Simulation summary

When an O atom (bonded to 3 In and 1 Zn; 2.79 Å from the defect) at an O vacancy (charge +2; the missing O was bonded to 3 In and 1 Zn; nearest metals Zn at 2.5 Å, In at 2.6 Å, In at 2.7 Å, In at 2.7 Å and In at 3.0 Å) in amorphous In-Zn mixed oxide with a molar In-to-Zn ratio of 5:1 is calculated with HSE06 on r2SCAN geometries (remark: such values missed their lab check; a learned potential made the glass; the sign means little, as η is near 1), the ¹⁷O NMR quadrupolar coupling parameter C_Q is -1.22 MHz.

When Zn on La's site in hexagonal La2O3 in P-3m1 is calculated with DD-RSH-CAM (remark: this charge state isn't settled), the minimum Zn–O interatomic distance in charge state +3 is 1.96 Å, the off-center displacement of Zn (charge state +3) is 0.51 Å, the minimum Zn–O interatomic distance in charge state +2 is 1.96 Å and the off-center displacement of Zn (charge state +2) is 0.53 Å.

We ran optB88-vdW//rev-vdW-DF2 on the reaction Mo(NH2)(CO)* → Mo(NH2)* + CO* on Mo/N-terminated β-Mo2N(001) (remark: this method puts whole depositions too far uphill) and found that its ΔE_rxn (species adsorbed separately) is 0.45 eV.

When the reaction N-H* + SiHCl3 → N-SiHCl2* + HCl (first ligand exchange) on β-Si₃N₄(0001) with mixed NH₂ (6.0 per nm²) and NH (6.0 per nm²) termination (1.50 nm² slab cell) is calculated with r2SCAN+rVV10 (remark: not checked against measurements), the net reaction energy including product desorption, from separated reactants to separated products is -0.16 eV, the energy of reaction from isolated reactants to adsorbed products, before any product desorbs is -0.80 eV and the desorption energy of the gaseous product is 0.63 eV.

We ran RPBE on rescaled r2SCAN geometries on a free-standing 1.03 nm diameter [010] nanowire of PtSi in Pnma (20 atoms per repeat, as Pt10Si10, 300 K, current along the wire) (remark: not checked against measurements) and found that its ballistic Landauer conductance at μ − EF = -0.2 eV is 5.95 G₀, its ballistic Landauer conductance at μ − EF = -0.1 eV is 4.95 G₀, its ballistic Landauer conductance at μ − EF = +0.1 eV is 5.88 G₀ and its ballistic Landauer conductance at μ − EF = +0.2 eV is 6.31 G₀.

When gaseous RuF3 (name: ruthenium trifluoride) is calculated with ωB97M-V//ωB97X-D3(BJ), the Ru 4d contribution to the orbital from which the electron is removed in vertical ionisation is 78 %, the F 2p contribution to the orbital from which the electron is removed in vertical ionisation is 21 % and the RMS radius of the vertically ionized orbital is 1.2 Å.

We ran HSE06 on r2SCAN+rVV10 geometries on tetragonal (P42/nmc) HfO2 with Si on 6.25% of the cation sites (clamped to the polar phase's (001) plane at -1% biaxial strain, in its own lowest orientation, one quasi-random Hf30Si2O64 cell) (remark: not checked against measurements; the tetragonal cell is distorted, and is tetragonal only on average) and found that its calculated E_gap (counting any defect levels) is 6.2 eV.

When Hf(OMe)4 adsorbed on bare TiN(100) (coverage 0.86 per nm², intact) is calculated with vdW-DF2, the shortest Hf-N bond length between adsorbate and surface is 2.01 Å.

When an ordered monolayer of the phosphonic acid C6H7O3P (R-PO(OH)2 → RPO3H* + H*, R = phenyl, H* on a surface anion) on adsorbate-free Cu₂O(111) (Γ = 3.23 molecules nm⁻², 1/cell) is calculated with optB88-vdW on rev-vdW-DF2 geometries (remark: not checked against measurements; a non-stoichiometric surface may be more stable; includes a rearrangement of the surface), the grafting energy per molecule from the vapour onto the ungrafted surface (favourable when negative) is -2.73 eV.

We ran rev-vdW-DF2//r2SCAN+rVV10 on butyltrihydroxysilane adsorbed on amorphous Al₂O₃ with 7.2 OH per 100 Å² of surface (lateral cell area: 1.11 nm²) (remark: not checked against measurements; one patch of a glass that a learned potential made; the slab has a lower form) and found that its molecular adsorption energy (negative if bound) is -1.86 eV.

When an In atom (bonded to 5 O at 2.07 to 2.22 Å) in non-crystalline In–Ga–Zn oxide with [In]:[Ga]:[Zn] = 1:2:1 (pristine, quenched model 1) is calculated with r²SCAN (remark: such values missed their lab check, which had only other elements; a learned potential made the glass), the ¹¹⁵In quadrupole coupling C_Q (eQV_zz/h) is 156 MHz and the electric field gradient asymmetry parameter is 0.65.

When a shorted capacitor of polar (Pca21) Hf0.5Zr0.5O2 (001) between W(110) electrodes (8 cation planes thick, ordered alloy, bcc W strained to fit the film, abrupt single-domain model, polarization counted from cubic fluorite, with 1/2 O removed for each outermost cation at its top interface, polarized away from the top interface) is calculated with RPBE on r2SCAN+rVV10 geometries (remark: not checked against measurements), the through-thickness electric field in the film (positive along P, negative against it) is 1.6 MV/cm.